DFT results

Compound & Symmetry & Case & Functional & Remark & Result & measured \\
\hline
cubic titanium trialuminide & - & molybdenum substituting for titanium, 1-in-8 replacement & r2SCAN meta-GGA & doubtful & energy of substitution 1.19 eV & - \\
Nb2B3 & C2/c & tantalum substituting for niobium (12-fold site), 1-in-20 replacement & SOGGA & - & near-Fermi-level density of states (DOS, window half-width ≈ 0.4 eV) 0.285 states/eV per atom & - \\
FeCoPtNi & I-4m2 & (100) surface plane, 7.3 Å thin film & r2SCAN meta-GGA & - & near-Fermi-level density of states (DOS, window half-width ≈ 0.2 eV) 0.789 states/eV per atom; near-EF spin polarization -65.24 %; maximum site-projected spin moment 3.286 Bohr magnetons & - \\
NaLaTi2O6 (sodium lanthanum titanate) & Pmn21 & neutral oxygen vacancy defect (site 2 of 4), supercell size: 40 atoms, reference: pure elements & r2SCAN meta-GGA & - & formation enthalpy 5.65 eV & - \\
RhAl5 & I4/mcm & neutral aluminum vacancy defect (9-fold site), in the aluminum-rich limit, using a cell of 48 atoms & DFT-LDA & doubtful: it includes the strain energy of another functional's geometry & formation enthalpy 1.55 eV & - \\
AlGa3S4I4 & Cm & - & HSE06+D3(BJ) & - & K0 22 GPa & - \\
PdCu6 & R-3m & platinum substituting for copper (site 3 of 3), 1-in-24 replacement & DFT-LDA & doubtful: it includes the strain energy of another functional's geometry & energy of substitution -0.49 eV & - \\
Zr5Si3 & Fmmm & tungsten substituting for zirconium (14-fold site), 1-in-20 replacement & DFT-LDA & doubtful: it includes the strain energy of another functional's geometry & energy of substitution 0.57 eV & - \\
ZrTiVN3 & P3m1 & sulfur substituting for nitrogen (next to 3 Ti and 3 V), 1-in-12 replacement & DFT-LDA & - & near-Fermi-level density of states (DOS, window half-width ≈ 0.4 eV) 0.463 states/eV per atom & - \\
TiMn2Al & P4/mmm & Cu substituting for Mn, 1 in 16 & DFT (PBEsol) & - & near-Fermi-level density of states (DOS, window half-width ≈ 0.4 eV) 0.722 states/eV per atom; near-EF spin polarization -50.60 %; total spin magnetic moment of the cell 19.64 Bohr magnetons; maximum site-projected spin moment 1.838 Bohr magnetons & - \\
Nb2Ru & P-3m1 & (10-10) surface plane, 11.7 Å thin film & DFT (PBEsol) & - & E_vac − EF 4.00 eV & - \\
Ni3Au2CuSn6 & P-3m1 & (10-10) surface, 3.5 Å film & DFT (PBEsol) & - & near-Fermi-level density of states (DOS, window half-width ≈ 0.2 eV) 0.618 states/eV per atom & - \\
YAlSi & I41md & - & HSEsol & - & near-Fermi-level density of states (DOS, window half-width ≈ 0.2 eV) 0.091 states/eV per atom & - \\
CuAl7 & P4/mmm & Au substituting for Cu, 1 in 4 & r2SCAN meta-GGA & doubtful & near-Fermi-level density of states (DOS, window half-width ≈ 0.4 eV) 0.328 states/eV per atom & - \\
NbPtGe & Pnma & (001) surface plane, 11.2 Å thin film & optB88-vdW & - & E_vac − EF 4.60 eV & - \\
ordered Sn0.6Ge0.4Se2 & P-1 & neutral germanium-on-tin antisite (site 2 of 2), supercell size: 30 atoms, reference: pure elements & SG4 & doubtful: it includes the strain energy of another functional's geometry & formation enthalpy 0.76 eV & - \\
Y2ZrRh3 & P-3m1 & - & HSE06 hybrid DFT & - & near-Fermi-level density of states (DOS, window half-width ≈ 0.4 eV) 0.488 states/eV per atom & - \\
PbCuF4 & C2/m & - & SevenNet-l3i5 (machine-learned potential) & - & minimum optical phonon frequency ω_min at the Γ point (imaginary modes negative) 72.00 cm^-1 & - \\
Ni3Sn2Sb & Cmcm & (100) surface, 11.8 Å film & HISS & - & theoretical VBM–CBM gap 0.00 eV & - \\
Rh2InSn & I4/mmm & (100) surface plane, 4.4 Å thin film & WC & - & near-Fermi-level density of states (DOS, window half-width ≈ 0.2 eV) 0.939 states/eV per atom & - \\
Cu3Nb2O8 & P-1 & (001) surface plane, 11.5 Å thin film & r2SCAN+D3(BJ) & not the ground state & magnetic moment 0.23 Bohr magnetons per atom & - \\
Hf2Ti3Si4 & P21/c & - & r2SCAN meta-GGA & - & E_form -0.92 eV/atom & - \\
Be2SnSiSb2As2 & P1 & - & DFT-LDA & doubtful: it includes the strain energy of another functional's geometry & energy relative to the composition-weighted average of Be2SnSiAs4 and Be2SnSiSb4 in their I-4 forms 14.24 meV per atom & - \\
hexagonal-diamond Ge & P63/mmc & - & MGGAC & - & onset energy of strong light absorption (abs. coeff. 10/μm) 2.486 eV; R at 589 nm 36.20 %; refractive index at a wavelength of 589 nm 4.016; optical constant k at λ = 589 nm 0.134; refractive index at a wavelength of 193 nm 1.188; optical constant k at λ = 193 nm 2.925 & Ge (phase not stated): refractive index = 4.0032 (at 10000 nm, 293 K, mean of ten samples) \\
ordered Sn1.5Ge0.5O3 & R3 & - & rev-vdW-DF2 & - & E_form -1.59 eV/atom & - \\
Ti8Nb2C7N & Pm & middle one of the dopant pairs & r2SCAN meta-GGA & - & near-Fermi-level density of states (DOS, window half-width ≈ 0.4 eV) 0.363 states/eV per atom; pair binding energy (negative = bound) 0.019 eV & - \\
SrIn5 & F-43m & - & r2SCAN-L & - & near-Fermi-level density of states (DOS, window half-width ≈ 0.4 eV) 0.557 states/eV per atom & - \\
Co4Fe4PdPt3Ni4 & C2/m & - & PET-OMat-S (machine-learned potential) & - & E_form -0.07 eV/atom & - \\
ZrCu5 & P6/mmm & tantalum substituting for zirconium, 1-in-6 replacement & DFT (PBEsol) & - & near-Fermi-level density of states (DOS, window half-width ≈ 0.4 eV) 0.697 states/eV per atom & - \\
Hf3STe5 & P3m1 & antimony substituting for tellurium (site 5 of 5), 1-in-20 replacement & HSE06+D3(BJ) & - & near-Fermi-level density of states (DOS, window half-width ≈ 0.4 eV) 0.154 states/eV per atom & - \\
Rb2Cd2SSe2 & C2/m & (110) surface plane, 4.1 Å thin film & r2SCAN+D3(BJ)-ATM & - & surface energy 0.38 J/m² & - \\
MnFe4PtNi4 & P4mm & - & r2SCAN meta-GGA & doubtful & minimum optical phonon frequency ω_min at the Γ point (imaginary modes negative) 54.95 cm^-1 & - \\